Compound	Symmetry	Functional	Lattice constant a [Å]	c-axis lattice parameter [Å]	measured
CdCl2-type nickelous chloride	No. 166	r²SCAN0	3.485	18.099	a = 3.47 Å